DFT results

formula & symmetry & theory & energy of mixing from MgZn7O8 and MgZn7S8 in the P3m1 structure [meV/atom] \\
\hline
MgZn7S4O4 & Cm & LDA & 73.00 \\